{"compound": "Ta₂C", "space_group": "P3̄m1", "system": "Nb diffusing by the vacancy mechanism, on Ta's site, paired with a vacancy of Ta", "method": "RPBE on r2SCAN geometries", "remark": "the same calculation in r2SCAN missed its lab check", "activation energy for diffusion with a frozen-in vacancy concentration [eV]": 3.01}
{"compound": "HfN", "space_group": "Fm3̄m", "system": "Be diffusing by the vacancy mechanism, on Hf's site, paired with a vacancy of Hf", "method": "optB86b-vdW on r2SCAN geometries", "remark": "the same calculation in r2SCAN missed its lab check", "activation energy for diffusion with a frozen-in vacancy concentration [eV]": 3.18}
{"compound": "RhAl", "space_group": "Pm3̄m", "system": "Bi diffusing by the vacancy mechanism, on Rh's site, paired with a vacancy of Rh", "method": "RPBE on r2SCAN geometries", "remark": "the same calculation in r2SCAN missed its lab check; may not be converged with the cell's size; an upper bound", "activation energy for diffusion with a frozen-in vacancy concentration [eV]": 2.66}
{"compound": "OsAl", "space_group": "Pm3̄m", "system": "Cd diffusing by the vacancy mechanism, on Al's site, paired with a vacancy of Al", "method": "PBEsol on r2SCAN geometries", "remark": "the same calculation in r2SCAN missed its lab check; an upper bound", "activation energy for diffusion with a frozen-in vacancy concentration [eV]": 3.31}
{"compound": "Ni₂Si", "space_group": "Pnma", "system": "Cd diffusing by the vacancy mechanism, on Ni's site, paired with a vacancy of Ni, axes b < a < c", "method": "r2SCAN meta-GGA", "remark": "this method missed its lab check", "activation energy for diffusion with a frozen-in vacancy concentration [eV]": 1.07}
{"compound": "HfC", "space_group": "Fm3̄m", "system": "Rh diffusing by the vacancy mechanism, on C's site, paired with a vacancy of C", "method": "r2SCAN meta-GGA", "remark": "this method missed its lab check", "activation energy for diffusion with a frozen-in vacancy concentration [eV]": 3.01}
{"compound": "RhSi", "space_group": "Pnma", "system": "Mn migration by the vacancy mechanism, on Rh's site, paired with a vacancy of Rh, axes b < a < c", "method": "PBEsol on r2SCAN geometries", "remark": "the same calculation in r2SCAN missed its lab check; an upper bound", "activation energy for diffusion with a frozen-in vacancy concentration [eV]": 2.71}
{"compound": "Ru₂Al₃", "space_group": "I4/mmm", "system": "Mg diffusing by the vacancy mechanism, on Al's site, paired with a vacancy of Al", "method": "RPBE on r2SCAN geometries", "remark": "the same calculation in r2SCAN missed its lab check; an upper bound", "activation energy for diffusion with a frozen-in vacancy concentration [eV]": 0.86}